{"compound": "rhombohedral GeC", "space_group": "R-3m", "method": "SevenNet-0 (machine-learned potential)", "formation energy per atom [eV/atom]": 0.57}
{"compound": "tetragonal NbZrCN", "space_group": "P4/mmm", "method": "DFT-PBE", "formation energy per atom [eV/atom]": -1.17}
{"compound": "Ag4In2SnSb", "space_group": "Pmm2", "method": "PBE+D3", "formation energy per atom [eV/atom]": 0.05}
{"compound": "orthorhombic Pb₂HfTiO₆", "space_group": "Pmm2", "method": "DFT-PBE", "remark": "doubtful: it includes the strain energy of another functional's geometry", "formation energy per atom [eV/atom]": -2.44}
{"compound": "rock-salt HfN", "space_group": "Fm-3m", "method": "PET-OMat-S (machine-learned potential)", "formation energy per atom [eV/atom]": -1.81, "measured": "formation enthalpy -88.24 kcal/mol (cubic)"}
{"compound": "ZrSnSe4", "space_group": "P-3m1", "method": "PBE+D3(BJ)", "formation energy per atom [eV/atom]": -0.85}
{"compound": "hexagonal Sr₂Ge", "space_group": "P6₃/mmc", "method": "SevenNet-0 (machine-learned potential)", "formation energy per atom [eV/atom]": -0.46}
{"compound": "Co7Fe3", "space_group": "P3m1", "method": "PET-OMat-S (machine-learned potential)", "formation energy per atom [eV/atom]": 0.05}
{"compound": "tetragonal MgSn₅O₆", "space_group": "P4mm", "method": "PBE+D3", "remark": "doubtful: it includes the strain energy of another functional's geometry", "formation energy per atom [eV/atom]": -1.46}
{"compound": "trigonal Ti₄In₂BO", "space_group": "P-3m1", "method": "DFT-PBE", "remark": "doubtful: it includes the strain energy of another functional's geometry", "formation energy per atom [eV/atom]": -0.85}
{"compound": "tetragonal BaCaHf₂O₆", "space_group": "P4mm", "method": "SCAN", "remark": "doubtful: it includes the strain energy of another functional's geometry", "formation energy per atom [eV/atom]": -3.67}
{"compound": "orthorhombic AuSn₂Bi₂", "space_group": "C222", "method": "SevenNet-l3i5 (machine-learned potential)", "formation energy per atom [eV/atom]": -0.03}
{"compound": "HfTaSi2", "space_group": "Pmmm", "method": "DFT-r2SCAN", "remark": "doubtful: it includes the strain energy of another functional's geometry", "formation energy per atom [eV/atom]": -0.31}
{"compound": "monoclinic KLi₇Ni₂O₆", "space_group": "C2/m", "method": "PBE+U", "formation energy per atom [eV/atom]": -1.73}
{"compound": "monoclinic WGeSi₂O₈", "space_group": "Pm", "method": "DFT-PBE", "formation energy per atom [eV/atom]": -2.09}
{"compound": "hexagonal LaRu₃Si₂", "space_group": "P6/mmm", "method": "PET-OMat-S (machine-learned potential)", "remark": "doubtful: it relaxed to a cell whose proportions differ from the given one's by over 8%", "formation energy per atom [eV/atom]": -0.63}
{"compound": "monoclinic HfTi₂VS₈", "space_group": "P2/m", "method": "DFT (LDA)", "remark": "doubtful: it includes the strain energy of another functional's geometry", "formation energy per atom [eV/atom]": -1.41}
{"compound": "orthorhombic CaIn₂Al₂", "space_group": "Imm2", "method": "DFT-PBEsol", "formation energy per atom [eV/atom]": -0.16}
{"compound": "Ru3Si", "space_group": "Fm-3m", "method": "vdW-DF2", "remark": "doubtful: it includes the strain energy of another functional's geometry", "formation energy per atom [eV/atom]": 0.28}
{"compound": "Al5P3As2", "space_group": "I-4m2", "method": "AM05", "formation energy per atom [eV/atom]": -0.48}
{"compound": "triclinic Mn₄B₆O₁₅", "space_group": "P1", "method": "PBE+U", "formation energy per atom [eV/atom]": -2.48}
{"compound": "orthorhombic YSc₆AlN₈", "space_group": "Pmm2", "method": "revPBE", "remark": "doubtful: it includes the strain energy of another functional's geometry", "formation energy per atom [eV/atom]": -1.58}
{"compound": "monoclinic AgAl₃", "space_group": "C2/m", "system": "started as C2/m", "method": "DFT-PBE", "formation energy per atom [eV/atom]": -0.01}
{"compound": "AsTe3", "space_group": "R3m", "method": "DFT-PBEsol", "formation energy per atom [eV/atom]": 0.09}